ZrSiO4 (I41/amd): calculated and measured properties

Lattice thermal conductivity at 300 K
- calculated, Boltzmann equation in PET-MAD, on a structure that the potential relaxed and DFT didn't, by the Boltzmann equation in a learned potential: 23.35 W/(m K)
- measured: 5.7 W/(m K) (thermal conductivity, zircon, 293 K)